Calculated properties

At the HISS level, scandium substituting for strontium in SrLaCu2As2 (P-3m1) (substituted fraction x = 1/4) shows a near-Fermi-level density of states (DOS, window half-width ≈ 0.4 eV) of 0.353 states/eV per atom.

At the MS-B86bl level, Nb substituting for Sc (next to 8 Sc and 4 Zr) in MgSc4Zr (P4/mmm) (1 in 16) shows a near-Fermi-level density of states (DOS, window half-width ≈ 0.4 eV) of 1.329 states/eV per atom.